First-principles data

## La3SO3 (space group R-3, #148), As-on-S substitution (AsS), on 1 of 4 sublattice sites
DFT (r2SCAN) results
theoretical maximum bandgap in the neighbourhood of the Fermi energy: 0.737 eV
theoretical E_LUMO − E_HOMO: 0.037 eV

## SrAlNbO5 (space group C2/c, #15), Sn-on-Al substitution (SnAl), on 1 of 4 sublattice sites
RS-DDH results
theoretical maximum bandgap in the neighbourhood of the Fermi energy: 3.571 eV
theoretical E_LUMO − E_HOMO: 1.240 eV
net spin magnetic moment per cell: 1 μ_B
maximum local spin moment: 0.125 μ_B